First-principles data

RbAlS2 (rubidium aluminum sulfide) (Ama2), (110) slab, 13.1 Å slab
functional: HSE12+SOC
electron affinity: 2.19 eV

β-ZnMoO4(110), 10.8 Å slab
functional: TASK
electron affinity: 5.21 eV

CaTl2Br4 (calcium thallium bromide) (C2/m), (100) slab, 6.1 Å slab
functional: HSE06
electron affinity: 2.54 eV

SrZnSb2 (strontium zinc antimonide) (I4/mmm), (100) slab, 8.7 Å slab
functional: HSE06
electron affinity: 3.68 eV

HfPo(10-10) (P6_3/mmc), 12.8 Å slab
functional: TASK
electron affinity: 3.05 eV

MgVI4 (magnesium vanadium iodide), neutral iodine-site vacancy (next to 1 Mg and 2 V) in a sheet, 36-atom host supercell
functional: HSEsol
electron affinity: 3.04 eV

AgBiSTe(100) (P4/nmm), 9.4 Å slab
functional: r2SCAN
electron affinity: 4.52 eV

Pt2SSe3, sheet
functional: MS2
electron affinity: 4.33 eV

SrV3O8 (strontium vanadium oxide) (C2/m), (100) slab, 4.3 Å slab
functional: r²SCAN+SOC
electron affinity: 5.60 eV

Pd2TeSe6(11-20) (P-31m), 13.4 Å slab
functional: HSE12s
electron affinity: 4.85 eV

BaSnO3 (barium tin oxide) (R-3), (11-20) slab, 11.4 Å slab
functional: r²SCAN+D3(BJ)
electron affinity: 2.67 eV
lab value: BaSnO3 (Pm-3m): electron affinity = 3.91 eV

BeZnGe2As4(100) (I-4), 11.0 Å slab
functional: HISS
electron affinity: 4.16 eV

In3BAs2Sb2 (Cm), (010) surface, 8.4 Å film
functional: r2SCAN
electron affinity: 3.99 eV

Zn3S2Te(10-10) (P6_3mc), 3.4 Å slab
functional: PBEsol
electron affinity: 3.64 eV

Cs2Se, (010) film, about 10 Å thick, with K for the outermost Cs
functional: HSE06
electron affinity: 1.18 eV

α-ThCl4(101), 11.5 Å slab
functional: r2SCAN
electron affinity: 4.29 eV

Sn4PtS10 (tin platinum sulfide) (C2/m), 2D sheet, layer count 1
functional: LDA
electron affinity: 5.11 eV

ZrPt4S5Se5 (Cm), 2D sheet, layer count 1
functional: PBEsol
remark: doubtful
electron affinity: 4.81 eV

ordered Ge0.75Si0.25(010) (Pmc2_1), 6.9 Å thick hydrogen-passivated film
functional: HSE06
electron affinity: 3.12 eV

InGa4PAs4(11-20) (R3m), 8.1 Å slab
functional: PBEsol
electron affinity: 4.04 eV

TlBr (thallium bromide) (Cmcm), 2D sheet, thickness of 2 layers
functional: TM
electron affinity: 2.58 eV

MgCd2Zn2Se5 (R3m), (11-20) surface, 4.1 Å film
functional: BLYP
electron affinity: 3.21 eV

MgZn2N2 (magnesium zinc nitride) (P-3m1), (11-20) slab, 9.9 Å slab
functional: PBEsol
electron affinity: 3.99 eV

LiSrBi intermetallic (P4/nmm), (100) slab, 9.6 Å slab
functional: PBEsol+D3
electron affinity: 2.99 eV

InGaAlP3 (Cmc21), (110) surface, 3.9 Å film
functional: PBEsol+D3(BJ)
electron affinity: 3.37 eV

InAl4As3Sb2(010) (Imm2), 8.4 Å slab
functional: HSE06
electron affinity: 3.93 eV

Ag2CdSiTe4(100) (I-42m), 15.7 Å slab
functional: MS-PBEl
electron affinity: 4.39 eV

Sr2CeIrO6 (P21/c), (010) surface, 5.8 Å film
functional: PBEsol
electron affinity: 3.93 eV

GdCuO2, (11-20) film, about 7 Å thick (on the ordered crystal's own axes), with La for the outermost Gd
functional: HISS
electron affinity: 0.91 eV

AsP (R-3m), sheet, 1 layer
functional: r²SCAN+D3(BJ)
remark: doubtful
electron affinity: 3.70 eV

Ca2Nb2O7 (calcium niobium oxide) (C2/m), (110) slab, 16.4 Å slab
functional: HSE06
electron affinity: 2.25 eV

Ga3PSb2(11-20) (P3m1), 8.3 Å slab
functional: r2SCAN
electron affinity: 3.98 eV